Calculated properties

Formula	Case	Method	Remark	Result
amorphous SiO2 with 2.1 OSiMe3 and 2.1 OH per nm²	surface C atom (bonded to 3 H, and to O of the adsorbate; level with the adsorbate-free surface's top heavy atom) beside reacted O3 (turned into CH3O3 (with CH3 from the slab, on Si)), coverage 0.69 per nm²	r2SCAN+rVV10	one small patch, and a learned potential made the glass; the surface is metastable, as it has a lower form; other products may be lower	d(C–H) 1.09 Å; bond length between surface C and adsorbate O 1.43 Å
a-HfO<sub>2</sub> (6.7 F/nm²)	C atom (bonded to 3 H and C) of intact adsorbed EtSH, surface concentration Γ = 0.84 nm⁻²	r2SCAN+rVV10	one small patch, and a learned potential made the glass; the surface is metastable, as it has a lower form	d(C–H) 1.09 Å; d(C–C) 1.52 Å; height relative to the topmost heavy atom of the surface before adsorption 0.5 Å